{"formula": "Co_3 on clean Ti-terminated TiN(111)", "case": "lowest-lying isomer found, unreacted with the support", "xc": "RPBE", "remark": "the same calculation in r2SCAN+rVV10 missed its lab check; the slab's magnetism may be an artefact; its magnetic state differs between methods", "per-atom dissociation energy of the supported cluster into isolated adatoms [eV]": 0.10, "E_detach (one atom to an isolated adatom) [eV]": 0.22, "ΔE per atom relative to bulk metal [eV]": 0.29, "Eb = (E_slab + n E_atom − E_cluster/slab)/n [eV]": 4.06}
{"formula": "a 4-atom Ag cluster on Si(111), with one H on each top Si atom", "case": "lowest form found, unreacted with the surface", "xc": "HSE06+D3(BJ)//r2SCAN+rVV10", "remark": "the same calculation in r2SCAN+rVV10 missed its lab check; rests on an intact structure that is metastable against reacting with the surface", "per-atom dissociation energy of the supported cluster into isolated adatoms [eV]": 0.91, "Eb = (E_slab + n E_atom − E_cluster/slab)/n [eV]": 1.44, "energy required to break up into separate 2- and 2-atom clusters on the surface [eV]": 1.05}
{"formula": "Mo_4/α-Al2O3(0001) (fluorinated surface, 15.3 bridging F nm⁻²)", "case": "lowest-lying isomer found, unreacted with the support", "xc": "HSE06+D3(BJ)//r2SCAN+rVV10", "remark": "the same calculation in r2SCAN+rVV10 missed its lab check; the flat form isn't level", "per-atom dissociation energy of the supported cluster into isolated adatoms [eV]": 1.61, "Eb = (E_slab + n E_atom − E_cluster/slab)/n [eV]": 1.92, "energy required to break up into separate 2- and 2-atom clusters on the surface [eV]": 1.85}
{"formula": "Pd_2 cluster on monolayer MoS2", "case": "lowest-lying isomer found, unreacted with the support", "xc": "HSE06+D3(BJ)//r2SCAN+rVV10", "remark": "the same calculation in r2SCAN+rVV10 missed its lab check", "per-atom dissociation energy of the supported cluster into isolated adatoms [eV]": 0.05, "E_detach (one atom to an isolated adatom) [eV]": 0.10, "Eb = (E_slab + n E_atom − E_cluster/slab)/n [eV]": 2.33}
{"formula": "cluster of 4 Ag atoms on Ru(0001)", "case": "lowest-lying isomer found, unreacted with the support", "xc": "RPBE", "remark": "the same calculation in r2SCAN+rVV10 missed its lab check", "per-atom dissociation energy of the supported cluster into isolated adatoms [eV]": 0.03, "E_detach (one atom to an isolated adatom) [eV]": 0.05, "ΔE per atom relative to bulk metal [eV]": -0.16, "Eb = (E_slab + n E_atom − E_cluster/slab)/n [eV]": 2.18, "energy required to break up into separate 2- and 2-atom clusters on the surface [eV]": 0.08}
{"formula": "iridium cluster (2 atoms) on SiO2 (α-cristobalite, (101) surface, 4.9 NH2 per nm²)", "case": "lowest-lying isomer found, unreacted with the support", "xc": "rev-vdW-DF2", "remark": "the same calculation in r2SCAN+rVV10 missed its lab check; may include a change of the surface itself; rests on an intact structure that is metastable against reacting with the surface; the surface is metastable, as it has a lower form", "per-atom dissociation energy of the supported cluster into isolated adatoms [eV]": 0.38, "E_detach (one atom to an isolated adatom) [eV]": 0.76, "ΔE per atom relative to bulk metal [eV]": 4.11, "Eb = (E_slab + n E_atom − E_cluster/slab)/n [eV]": 3.60}
{"formula": "Rh_3 on clean α-MoO3(010)", "case": "lowest-lying isomer found, unreacted with the support", "xc": "DFT-PBEsol", "remark": "the same calculation in r2SCAN+rVV10 missed its lab check", "per-atom dissociation energy of the supported cluster into isolated adatoms [eV]": 0.41, "ΔE per atom relative to bulk metal [eV]": 2.04, "Eb = (E_slab + n E_atom − E_cluster/slab)/n [eV]": 4.63}
{"formula": "supported Ru_3 cluster on bare θ-TaN(0001), Ta-terminated", "case": "lowest-lying isomer found, unreacted with the support", "xc": "DFT-PBEsol", "remark": "the same calculation in r2SCAN+rVV10 missed its lab check", "per-atom dissociation energy of the supported cluster into isolated adatoms [eV]": -0.17, "E_detach (one atom to an isolated adatom) [eV]": -0.20, "ΔE per atom relative to bulk metal [eV]": 0.03, "Eb = (E_slab + n E_atom − E_cluster/slab)/n [eV]": 7.74}